Formula, Space group, System, Theory, Remark, Result
C49 HfSi2, Cmcm, dilute Rh solute, r2SCAN, it replaces Si; with a chemical potential of 0.0 eV for the replaced atom, ΔH_sol (elemental solute reference) -0.67 eV
NaSbF4, P21/c, -, r2SCAN+rVV10, -, ΔE_f -2.7 eV per atom
InCdAsS, R3m, N_S defect, r2SCAN+rVV10 with HSE06 band edges, -, acceptor level (0/−) above E_v 0.04 eV; acceptor level (0/−) below E_c 0.88 eV
hafnon (hafnium orthosilicate), -, V_O–V_Si, HSE06, the host may rearrange around v_O–v_Si(-4); v_O–v_Si(-4) may not be converged; v_O–v_Si can rearrange into a lower defect; shallow levels aren't counted, most negative stable charge state -4 e
luzonite-type AlGa₃As₄, -, V_As defect, r2SCAN with HSE06 band edges, -, unpaired electron count at charge +3 0.00; unpaired electron count at charge +1 0.00; unpaired electron count at charge 0 1; unpaired electron count at charge -1 0.00; unpaired electron count at charge -3 0.00
c-indium sesquioxide, -, "P_In defect, site 24d at 0.28 0 0.25, in the growth that favours it most", r2SCAN with HSE06 band edges, further charges may be stable, formation energy with the Fermi level at midgap -0.94 eV
actinium magnesium lead iodide (AcMgPbI), R-3m, -, HSE06, -, calculated band gap of the monolayer 1.08 eV
Sr₂Ge₃O₈, C2/m, "Cl_O defect, site 4i at 0.4 0 0.53", r2SCAN with HSE06 band edges, further charges may be stable, unpaired electron count at charge +1 0.00; unpaired electron count at charge 0 1